crystal; space group; system; theory; remark; result; lab value
orthorhombic dicopper tin trisulfide; Imm2; -; r2SCAN meta-GGA; -; "a-axis length 3.877 angstrom; b lattice parameter 11.49 angstrom; unit-cell parameter c 5.382 angstrom; density ρ 4.737 g cm⁻³; ⟨dNN⟩ 2.318 angstrom"; Cu2SnS3 (cubic, F-43m): density = 4.68 g/cm³ (experimental, not X-ray)
tetragonal LiCuSc₂Se₄; I4̄2m; -; HSE06 hybrid DFT; -; "a-axis length 5.935 angstrom; unit-cell parameter c 11.55 angstrom; density ρ 3.889 g cm⁻³; ⟨dNN⟩ 2.514 angstrom"; -
cubic ZrCo₅; F4̄3m; -; r2SCAN meta-GGA; -; "a-axis length 6.719 angstrom; density ρ 8.448 g cm⁻³; ⟨dNN⟩ 2.509 angstrom; mean Co–neighbor distance (6 nearest neighbors) 2.458 angstrom"; -
monoclinic Hg₂ZnSTe₂; Cm; -; r2SCAN meta-GGA; -; "a-axis length 14.43 angstrom; b lattice parameter 4.392 angstrom; unit-cell parameter c 6.189 angstrom; density ρ 7.032 g cm⁻³; ⟨dNN⟩ 2.525 angstrom; ∠(a, c) of the conventional cell 114.8 deg"; -
Ba4MgSe5; R-3m; -; r2SCAN meta-GGA; -; "a-axis length 4.538 angstrom; unit-cell parameter c 55.68 angstrom; density ρ 4.858 g cm⁻³; ⟨dNN⟩ 3.185 angstrom"; -
tetragonal LaSc₂Ga₂; I4/mmm; -; r2SCAN meta-GGA; -; "a-axis length 4.440 angstrom; unit-cell parameter c 12.28 angstrom; density ρ 5.052 g cm⁻³; ⟨dNN⟩ 2.830 angstrom"; -
orthorhombic V₄WRu; Cmmm; -3% biaxial strain parallel to (001); r2SCAN meta-GGA; -; "a-axis length 4.118 angstrom; b lattice parameter 8.770 angstrom; unit-cell parameter c 4.366 angstrom; density ρ 10.29 g cm⁻³; ⟨dNN⟩ 2.519 angstrom; shortest W nearest-neighbour distance 2.535 angstrom"; -
rhombohedral CdSiF₆; R3̄; -; HSE06 hybrid DFT; doubtful: two programs disagree under PBEsol; a-axis length 5.231 angstrom; -
tetragonal LiLa₂AuO₂Se₂; P4̄m2; +0.8% biaxial strain parallel to (001); r2SCAN meta-GGA; -; "a-axis length 4.157 angstrom; unit-cell parameter c 9.028 angstrom; density ρ 7.149 g cm⁻³; ⟨dNN⟩ 2.530 angstrom; shortest Li nearest-neighbour distance 2.663 angstrom; distance from lithium to the furthest atom in its first coordination sphere 2.939 angstrom"; -
rhombohedral indium monosulfide; R3̄m; -2% biaxial strain parallel to (0001); r²SCAN+D3(BJ); -; "a-axis length 3.798 angstrom; unit-cell parameter c 24.78 angstrom; density ρ 4.728 g cm⁻³; ⟨dNN⟩ 2.504 angstrom; shortest In nearest-neighbour distance 2.504 angstrom; distance from indium to the furthest atom in its first coordination sphere 2.788 angstrom"; unstrained InS (Pnnm): density = 5.18 g/cm³
zinc-blende indium nitride; -; -; r2SCAN meta-GGA; -; "a-axis length 4.999 angstrom; density ρ 6.849 g cm⁻³; ⟨dNN⟩ 2.165 angstrom; shortest In nearest-neighbour distance 2.165 angstrom; distance from indium to the furthest atom in its first coordination sphere 2.165 angstrom"; a = 4.98 Å (3C, 298 K), density = 6.97 g/cm³ (cubic, X-ray)
RbBeCl3; Cmc21; -; r2SCAN meta-GGA; -; "a-axis length 6.925 angstrom; unit-cell parameter c 5.759 angstrom; density ρ 2.462 g cm⁻³; ⟨dNN⟩ 2.276 angstrom; average distance between each Cl atom and its closest neighbour 2.011 angstrom"; -
orthorhombic ZrPd₃Au₂; Cmmm; -1% biaxial strain parallel to (001); r2SCAN meta-GGA; -; "a-axis length 4.044 angstrom; b lattice parameter 12.26 angstrom; unit-cell parameter c 3.972 angstrom; density ρ 13.56 g cm⁻³; ⟨dNN⟩ 2.826 angstrom; shortest Pd nearest-neighbour distance 2.823 angstrom"; -
monoclinic BaMgB₂O₅; C2; -; HSE06 hybrid DFT; -; "a-axis length 6.373 angstrom; b lattice parameter 9.223 angstrom; unit-cell parameter c 4.110 angstrom; density ρ 3.652 g cm⁻³; ⟨dNN⟩ 1.578 angstrom; ∠(a, c) of the conventional cell 97.63 deg"; -
tetragonal Ti₂Co; I4/mcm; -; r2SCAN meta-GGA; -; "a-axis length 5.841 angstrom; unit-cell parameter c 5.178 angstrom; density ρ 5.816 g cm⁻³; ⟨dNN⟩ 2.515 angstrom; mean Ti–neighbor distance (15 nearest neighbors) 2.939 angstrom"; -
orthorhombic Ga₄N₃As; Pmm2; -; r2SCAN meta-GGA; -; "a-axis length 3.371 angstrom; b lattice parameter 6.851 angstrom; unit-cell parameter c 4.731 angstrom; density ρ 6.016 g cm⁻³; ⟨dNN⟩ 2.026 angstrom"; -
V2NiSi2; Immm; -; r2SCAN meta-GGA; -; "a-axis length 3.569 angstrom; b lattice parameter 4.894 angstrom; unit-cell parameter c 7.142 angstrom; density ρ 5.772 g cm⁻³; ⟨dNN⟩ 2.336 angstrom"; -
orthorhombic BaSbAs; Cmmm; under 4.5 GPa pressure; r2SCAN meta-GGA; -; "a-axis length 4.260 angstrom; b lattice parameter 19.07 angstrom; unit-cell parameter c 4.375 angstrom; density ρ 6.243 g cm⁻³; ⟨dNN⟩ 2.952 angstrom"; -
Zr2VN3; Immm; -; r2SCAN meta-GGA; -; "a-axis length 3.209 angstrom; b lattice parameter 4.495 angstrom; unit-cell parameter c 9.432 angstrom; density ρ 6.724 g cm⁻³; ⟨dNN⟩ 2.228 angstrom"; -
monoclinic LaThN₂I; P2₁/m; under 3 GPa pressure; HSE06 hybrid DFT; -; "a-axis length 7.296 angstrom; b lattice parameter 4.237 angstrom; unit-cell parameter c 8.253 angstrom; density ρ 7.127 g cm⁻³; ⟨dNN⟩ 2.517 angstrom; shortest La nearest-neighbour distance 2.369 angstrom"; -
monoclinic Bi₂Sb₂SSeTe₄; Cm; -1% uniaxial deformation along [001]; r²SCAN+D3(BJ); -; "a-axis length 20.34 angstrom; b lattice parameter 4.249 angstrom; unit-cell parameter c 7.267 angstrom; density ρ 6.844 g cm⁻³; ⟨dNN⟩ 2.904 angstrom; shortest S nearest-neighbour distance 2.575 angstrom"; -
rhombohedral Sr₂TeBr₂; R3̄m; -; HSE06+D3; -; "a-axis length 4.648 angstrom; unit-cell parameter c 30.22 angstrom; density ρ 4.077 g cm⁻³; ⟨dNN⟩ 3.120 angstrom; shortest Te nearest-neighbour distance 3.326 angstrom; distance from tellurium to the furthest atom in its first coordination sphere 3.326 angstrom"; -
hexagonal strontium telluride; P6₃/mmc; -; r2SCAN meta-GGA; -; "a-axis length 4.665 angstrom; unit-cell parameter c 8.114 angstrom; density ρ 4.673 g cm⁻³; ⟨dNN⟩ 3.372 angstrom"; SrTe (rock-salt, Fm-3m): density = 4.83 g/cm³
trigonal ordered Ta₀.₅Nb₀.₅N; P31m; -; DFT (PBEsol); -; "a-axis length 5.186 angstrom; unit-cell parameter c 5.789 angstrom; density ρ 11.15 g cm⁻³; ⟨dNN⟩ 2.074 angstrom"; -